| formula | symmetry | method | calculated direct QP gap (G₀W₀+SOC) [eV] | calculated Eg,dir − Eg (G0W0+SOC) [eV] |
|---|---|---|---|---|
| monoclinic ordered Mg₂Ge₀.₂₅Si₀.₇₅O₄ | Cm | G0W0 from r2SCAN (with r2SCAN's spin-orbit coupling added) | 7.66 | 0.03 |
| MoTeSe | Cm | G0W0 from r2SCAN (with r2SCAN's spin-orbit coupling added) | 1.33 | 0.20 |
| Tl2HgS4 | I-4 | G0W0 from r2SCAN (with r2SCAN's spin-orbit coupling added) | 1.14 | 0.00 |
| rhombohedral Bi₂Se₃ | R3̄c | G0W0 from r2SCAN (with r2SCAN's spin-orbit coupling added) | 0.71 | 0.07 |